First-principles data

r2SCAN run on La4Pt2Pd2As3P (C2) finished: lattice constant a = 8.697 Å, lattice constant b = 15.06 Å, lattice constant c = 9.212 Å, density = 8.831 g/cm³, mean distance to the nearest neighbour = 2.705 Å, β of the conventional cell = 118.2 °
PBEsol run on CeAgCd2 (Fm-3m) finished: lattice constant a = 7.073 Å, density = 8.876 g/cm³, mean distance to the nearest neighbour = 3.063 Å
PBEsol run on Rb3ReO4 (Imm2), uniaxial strain ∥ [001]: +1.2% finished: lattice constant a = 6.387 Å, lattice constant b = 9.081 Å, lattice constant c = 6.051 Å, density = 4.793 g/cm³, mean distance to the nearest neighbour = 2.159 Å, shortest distance from Re to its first shell of neighbours = 1.797 Å
r2SCAN run on ordered Ta0.2Nb0.8Ru (P2/m), uniaxial strain ∥ [001]: +2.4% finished: lattice constant a = 6.881 Å, lattice constant b = 3.051 Å, lattice constant c = 7.638 Å, density = 11.03 g/cm³, mean distance to the nearest neighbour = 2.653 Å, shortest distance from Ta to its first shell of neighbours = 2.648 Å